First-principles data

We ran r2SCAN on orthorhombic GaCsP (Immm) and found that its average volume per atom is 33.1 Å³/atom. We ran r2SCAN+rVV10 on monoclinic NdSr3O4 (P2/c) and found that its transparency bandwidth above the lowest plasmon energy is 2.67 eV, its width of the photon-energy range with indefinite permittivity is 0.00 eV, its CIELAB chroma is 62, its L* colour parameter is 39, its color coordinate a* is 45 and its CIELAB b* is 43. When orthorhombic SmHfZr4GeNbO16 (P222_1) is calculated with an optimally tuned hybrid (PBE-based) (remark: 4f levels left out), the calculated energy difference ΔE_g between the smallest direct and fundamental band gaps using the optimally tuned (OT) hybrid is 0.00 eV, the tuned short-range exact-exchange admixture is 24.7 % and the mean-square spread of the Wannier orbital chosen for optimal tuning is 1.14 Å². When orthorhombic K5Te (Pmmn) is calculated with r2SCAN (remark: the magnetic order is undecided), the largest local moment is 0.03 μ_B, the saturation magnetization is 0.01 T and the modulus of the electron spin polarization P(E_F) is 5 %. When Ni2Be3Si (P3m1) is calculated with r2SCAN, the net spin moment is 0.00 Bohr magnetons per atom. We ran HSE06 on tetragonal ZnHgMg2Te4 (I-4) and found that its calculated band gap E_g is 2.12 eV. When hexagonal Ta3HfB8 (P6/mmm) is calculated with r2SCAN, the average volume per atom is 9.3 Å³/atom. When monoclinic Ti4ScN5 (C2/m) is calculated with r2SCAN, the density is 5.19 g/cm3, the formation energy ΔE_cp relative to the most competing phases is 6 meV per atom, the cohesion energy is 6.66 eV/atom and the total DOS at the Fermi energy is 0.35 per eV per atom.